Computed values

formula & system & functional & remark & IR intensity per cell with the field normal to the surface [km/mol] \\
\hline
α-cristobalite SiO$_{2}$(101) with a single-silanol density of 4.9 nm⁻² & band of the O-H stretch of weakly hydrogen-bonded OH bonded to Si (one mode per cell) at the reacting site before the step O-H* + SiH3(NiPr2) → O-SiH3* + HNiPr2, slab model with a cell area of 1.6 nm² & rev-vdW-DF2 & not checked against measurements & 17 \\